DFT-r2SCAN predicts that an O atom (bonded to 1 Ga and 3 Zn; 3.35 Å from the defect) at an O vacancy holding one H (charge +1; as H on metal; the missing O was bonded to 4 Zn; nearest metals Zn at 1.7 Å, Zn at 2.1 Å, Zn at 2.7 Å, Zn at 2.7 Å and Ga at 3.2 Å) in non-crystalline Ga-Zn oxide of metal composition Ga:Zn = 1:5 (remark: such values missed their lab check; a learned potential made the glass) has a ¹⁷O QCC (C_Q) of -2.25 MHz and an asymmetry parameter η of the electric field gradient tensor of 0.67.
harmonic transition-state theory on optB88-vdW//rev-vdW-DF2 gives the surface reaction BC(ads) → B(ads) + C(ads) on TaSi2(10-12) with Si termination (remark: the same calculation in rev-vdW-DF2 missed its lab check on barriers) a base-10 logarithm of the forward reaction rate constant in s⁻¹ at 200 °C of -3.5, a base-10 logarithm of the forward reaction rate constant in s⁻¹ at 300 °C of -0.6 and a base-10 logarithm of the forward reaction rate constant in s⁻¹ at 400 °C of 1.4.
DFT-r2SCAN predicts that an O atom (bonded to 3 In; 2.70 Å from the defect) at an O vacancy (charge 0; the missing O was bonded to 3 In; nearest metals In at 1.9 Å, In at 2.5 Å, In at 2.5 Å, In at 3.1 Å and In at 3.3 Å) in non-crystalline In-Zn oxide of metal composition In:Zn = 5:1 (remark: not checked against measurements; a learned potential made the glass; it may ionize in a larger cell; with the core hole its sign may differ) has an initial-state ΔBE(O 1s) vs. the O mean in the defect-free film of -0.05 eV and an initial-state O 1s core-level shift (CLS) from the same atom's binding energy in the pristine structure of 0.30 eV.
LDA on r2SCAN+rVV10 geometries gives a T-phase (P42/nmc) HfO2 (101) film with 5 layers of metal ions and vacuum on both sides (indexed in a 3.6 × 3.6 × 5.2 Å basis, double-sided HF adsorption, 1 per side per 45 Å² cell) (remark: not checked against measurements; sensitive to the arrangement of H) a size of the vacuum-level shift from one face to the other of 0.00 eV.